Relaxed structures from a DFT study of these cases, among others:
- the reaction 1/2 Cl2(g) → Cl(surface) on initially bare GaAs(110), after adsorbing 1.5 Cl per nm²
- the reaction Cl(g) → Cl(surface) on initially bare GaAs(110), after adsorbing 1.5 Cl per nm²
- the reaction HCl(g) → Cl(surface) + 1/2 H2(g) on initially bare GaAs(110), after adsorbing 1.5 Cl per nm²
- the removal of one surface atom as GaCl(g) on initially bare GaAs(110), after adsorbing 1.5 Cl per nm²
- the removal of one surface atom as Ga(g) on bare GaAs(110)
- the reaction 1/2 Cl2(g) → Cl(surface) on initially bare GaAs(110), after adsorbing 3.0 Cl per nm²
- the reaction Cl(g) → Cl(surface) on initially bare GaAs(110), after adsorbing 3.0 Cl per nm²
- the reaction HCl(g) → Cl(surface) + 1/2 H2(g) on initially bare GaAs(110), after adsorbing 3.0 Cl per nm²

They can include metastable forms and reference structures, such as a clean host or a free molecule. Learned potentials proposed many of the starting structures, and made any amorphous part.

The surface at one coverage (As30Cl24Ga30), relaxed in r2SCAN+rVV10 with the first 24 atoms held:
84
Lattice="11.9803 0 0 0 11.2952 0 0 0 28" pbc="T T F"
As 1.997 1.584 2
As 5.99 1.583 2.001
As 9.984 1.584 2
As 1.997 7.231 2
As 5.99 7.231 2
As 9.984 7.231 2
Ga 0 0.397 2.671
Ga 3.993 0.396 2.671
Ga 7.987 0.396 2.671
Ga 0 6.044 2.671
Ga 3.993 6.044 2.671
Ga 7.987 6.044 2.671
Ga 1.996 2.787 4.159
Ga 5.99 2.787 4.159
Ga 9.984 2.787 4.159
As 0 4.211 4.239
As 3.993 4.21 4.239
As 7.987 4.21 4.239
Ga 1.997 8.434 4.158
Ga 5.99 8.434 4.159
Ga 9.984 8.434 4.158
As 0 9.858 4.238
As 3.993 9.858 4.238
As 7.987 9.858 4.238
As 5.991 1.396 6.149
As 5.993 7 6.149
Ga 8.018 0.014 6.247
Ga 3.959 0.05 6.178
As 1.947 1.416 6.176
As 10.045 1.36 6.184
Ga 3.965 5.66 6.243
As 9.975 7.031 6.218
As 1.995 7.108 6.233
Ga 0 5.571 6.336
Ga 7.989 5.577 6.333
Ga 0.029 11.142 6.363
Ga 10.155 2.924 8.029
Ga 5.983 8.568 7.953
Ga 1.754 2.856 8.15
Ga 5.8 2.644 8.218
As 3.884 4.177 8.21
Ga 10.172 8.442 8.209
Ga 1.902 8.659 8.156
As 8.027 9.814 8.182
As 4.083 10.045 8.226
As 7.926 3.974 8.296
As 11.95 4.454 8.484
As 11.955 10.041 8.576
As 5.138 0.535 9.668
Cl 1.919 1.249 9.725
Cl 5.966 7.393 9.838
Cl 2.138 7.02 9.915
Cl 10.31 1.689 10.029
Cl 9.928 7.101 9.978
As 7.452 11.193 10.111
As 3.924 5.42 10.382
As 7.96 4.956 10.577
Cl 6.157 3.672 11.264
Cl 2.508 4.037 11.272
Ga 9.664 3.422 11.505
Cl 3.641 9.484 11.823
Ga 4.13 0.461 11.987
Cl 11.521 4.217 12.195
Ga 7.321 9.867 12.159
Cl 0.521 10.681 12.289
Cl 6.457 7.873 12.994
Cl 9.283 9.84 12.993
Cl 8.931 1.978 13.083
Cl 11.761 7.49 13.097
Cl 6.029 0.111 13.354
As 2.568 1.865 13.372
Cl 3.236 6.454 13.482
Ga 2.755 8.525 13.795
Cl 8.611 5.294 13.911
As 0.446 9.338 14.051
Cl 4.197 3.053 14.21
Ga 8.964 3.431 14.985
Cl 2.372 0.486 15.09
Ga 6.219 7.919 15.307
Cl 4.259 9.138 15.46
Cl 10.925 3.21 15.781
Cl 5.82 5.975 16.007
Cl 7.336 2.659 16.115
Cl 7.669 9.203 16.144

The surface at one coverage (As30Cl24Ga30), relaxed in r2SCAN+rVV10 with the first 24 atoms held:
84
Lattice="11.9803 0 0 0 11.2952 0 0 0 28" pbc="T T F"
As 1.997 1.584 2
As 5.99 1.583 2.001
As 9.984 1.584 2
As 1.997 7.231 2
As 5.99 7.231 2
As 9.984 7.231 2
Ga 0 0.397 2.671
Ga 3.993 0.396 2.671
Ga 7.987 0.396 2.671
Ga 0 6.044 2.671
Ga 3.993 6.044 2.671
Ga 7.987 6.044 2.671
Ga 1.996 2.787 4.159
Ga 5.99 2.787 4.159
Ga 9.984 2.787 4.159
As 0 4.211 4.239
As 3.993 4.21 4.239
As 7.987 4.21 4.239
Ga 1.997 8.434 4.158
Ga 5.99 8.434 4.159
Ga 9.984 8.434 4.158
As 0 9.858 4.238
As 3.993 9.858 4.238
As 7.987 9.858 4.238
As 5.899 6.988 6.082
Ga 0.038 0.077 6.153
As 2.084 1.414 6.234
Ga 3.882 5.637 6.199
Ga 7.919 5.686 6.174
As 9.81 7.218 6.25
As 6.112 1.29 6.291
As 10.045 1.467 6.299
As 1.952 7.115 6.275
Ga 8.188 11.174 6.282
Ga 0.007 5.591 6.431
Ga 4.077 11.223 6.365
As 8.695 9.029 7.643
As 3.991 4.156 8.084
As 8.033 4.256 8.114
Ga 6.343 8.19 8.105
As 0.358 9.938 8.074
Ga 1.841 2.91 8.18
Ga 6.068 2.855 8.167
Ga 10.116 3.018 8.252
Ga 2.274 8.366 8.408
As 4.37 9.69 8.406
As 0.035 4.472 8.564
As 10.541 8.797 9.277
As 3.866 5.968 9.69
As 11.188 11.107 9.826
Cl 2.141 1.637 9.975
As 6.152 6.713 10.015
Cl 7.224 10.657 10.002
Cl 5.82 2.341 10.273
Cl 9.525 2.369 10.312
Cl 1.275 7.666 10.276
Ga 7.987 5.089 10.406
As 5.035 10.624 10.658
Cl 9.774 6.21 10.955
Ga 5.602 8.411 11.637
Ga 0.537 10.636 11.787
Ga 3.464 5.283 12.033
Cl 2.598 10.13 12.206
Cl 7.31 4.282 12.401
Cl 1.277 5.587 12.744
Cl 7.608 8.455 12.764
Cl 0.31 1.236 13.062
Cl 4.239 7.241 13.067
Cl 4.037 3.574 13.151
Cl 8.77 0.667 13.302
Cl 10.509 3.797 13.302
Cl 11.28 9.428 13.368
As 9.08 5.165 14.14
Ga 10.584 0.169 14.285
Cl 5.318 10.171 14.635
Ga 6.941 8.819 15.016
Ga 1.094 5.502 15.11
Cl 11.027 6.399 15.408
Cl 1.186 3.482 15.715
Cl 8.399 3.9 15.732
Cl 6.48 6.834 15.683
Cl 2.466 6.924 15.878
Cl 8.737 9.533 15.941
Cl 11.162 0.52 16.275
